We ran DFT (r2SCAN) on Pd3 Sb4 Sr2 Ti1 (P-4m2) and found that its mean Sr Bader volume is 19.7 Å3, its mean Ti Bader volume is 13.5 Å3, its mean Pd Bader volume is 23.4 Å3 and its mean Sb Bader volume is 28.8 Å3.
When Al2 Ga1 V2 (C2/c) is calculated with DFT (r2SCAN), the mean V Bader volume is 13.2 Å3, the mean Ga Bader volume is 18.4 Å3 and the mean Al Bader volume is 14.3 Å3.